HSE06 on r2SCAN geometries gives an In atom (bonded to 6 O; 3.54 Å from the defect) at an O vacancy (charge 0; the missing O was bonded to 4 In; nearest metals In at 1.8 Å, In at 1.9 Å, In at 2.2 Å, In at 2.9 Å and In at 3.5 Å) in In₂O₃ with an amorphous structure (remark: such values missed their lab check, which had only other elements; a learned potential made the glass; it may ionize in a larger cell) a nuclear quadrupole interaction constant C_Q(¹¹⁵In) of 294 MHz. TASK gives an O vacancy with added H and OH near the interface of nitrided SiO2 on the polar faces of 4H-SiC (Si-face (0001) 4H-SiC/nitrided a-SiO₂ interface 1, 0.9 Å on the SiO₂ side) (remark: one site in one model; shallow levels aren't counted; a lower structure may be missing) a favored charge state with the Fermi energy at the 4H-SiC VBM of 2 e and an equilibrium defect charge with EF aligned to the bottom of the conduction band of 4H-SiC of 0.00 e.